Calculated properties

We ran r²SCAN on tetragonal FeMgO$_{2}$ [I4$_{1}$/amd, no. 141] and found that its theoretical density is 4.85 g/cm3, its E$_{compound}$ − E$_{competing}$ phases is 121 meV per atom and its E$_{coh}$ is 5.10 eV atom⁻¹.
When tetragonal BiCa$_{2}$Br [I4$_{1}$/amd, no. 141] is calculated with HSE06, the calculated VBM–CBM gap is 1.63 eV.
When the monoclinic tin sesquiselenide (001) surface [C2/m, no. 12] is calculated with r2SCAN+rVV10, the electron work function is 4.92 eV.
We ran r2SCAN+rVV10 on the tetragonal BaK$_{2}$SiTe$_{4}$ (110) surface [I-42m, no. 121] and found that its valence band maximum below the vacuum level is 3.45 eV.